- gaseous BMeEt, name: ethyl(methyl)boron: G0W0@ωB97X-D3(BJ)//ωB97X-D3(BJ) (remark: not checked against measurements) binding energy of occupied level 7 (counted from the highest, with levels of like energy grouped) 14.4 eV, binding energy of occupied level 8 (counted from the highest, with levels of like energy grouped) 14.6 eV, binding energy of occupied level 9 (counted from the highest, with levels of like energy grouped) 15.3 eV, binding energy of occupied level 10 (counted from the highest, with levels of like energy grouped) 15.5 eV, binding energy of occupied level 11 (counted from the highest, with levels of like energy grouped) 15.7 eV, binding energy of occupied level 12 (counted from the highest, with levels of like energy grouped) 20.6 eV